Computed values

compound & space group & method & result \\
\hline
PtNiZr2 & Amm2 & r2SCAN meta-GGA & enthalpy of formation -0.82 eV per atom \\
C10H7BrN2O2 & P-1 & r²SCAN+rVV10 & elastic constant C11 24.7 GPa; elastic constant C12 13.0 GPa; elastic constant C13 9.5 GPa; elastic constant C22 16.2 GPa; elastic constant C23 6.3 GPa; elastic constant C33 20.2 GPa \\
K3Al2Bi3 & Cmcm & r²SCAN shifted to the HSE06 gap with spin–orbit coupling & a-axis refractive index at 589 nm 3.52; index of refraction for b-polarized light (589 nm) 3.25; refractive index nc at 589 nm 3.82 \\
Sc4Pd2CuAl & R-3m & r2SCAN meta-GGA & spectral extent of optical hyperbolicity 0.00 eV; avg. Im ε_inter for λ from 800 to 2500 nm 34 \\
NiMg2Si2 & C2/m & r2SCAN meta-GGA & ε1 at 633 nm 5.1; ε2 at 633 nm 15 \\
GdSr2O4 & Pbam & HSE06 hybrid DFT & DOS effective mass m*_DOS (holes) 3.4 m₀; hole effective density of states (Nv) at 300 K 1.6e+20 cm^-3 \\
TaNbW & C2/m & r2SCAN meta-GGA & main component Vzz of the EFG tensor at Ta 2.66 ×10²¹ V/m²; electric field gradient asymmetry η at the tantalum nucleus 0.16; Ta quadrupolar coupling constant CQ (absolute value) 204 MHz; position of the highest-frequency peak in the tantalum NQR spectrum 43.5 MHz; main component Vzz of the EFG tensor at Nb -1.38 ×10²¹ V/m²; electric field gradient asymmetry η at the niobium nucleus 0.21 \\
Y2Nb3Ge4 & P21/c & r2SCAN meta-GGA & shortest Nb–Ge bond length 2.60 Å; shortest Y–Ge bond length 2.87 Å \\